Calculated properties

With rigid-ion Morse (force field), we obtain for GeZr4O10 in I4/mmm (at 8 GPa) a mean atomic volume of 10.4 Å^3/atom.